DFT results

[PET-OMAD-S+D3(BJ) (machine-learned potential)] MgTe [F-43m], (110) surface, 9.2 Å film: E_surf = 0.53 J m⁻²
[PBE] La2YLuO6 [Pm], N substituting for O (next to 2 La, 2 Lu and 1 Y), 1 in 24: lattice parameter along the a axis = 5.964 Å, lattice parameter b = 3.793 Å, c lattice constant = 6.648 Å, doped-site bond distance d_avg, averaged over the 5 nearest neighbours = 2.630 Å, ΔV_atom/V_atom = 0.264 %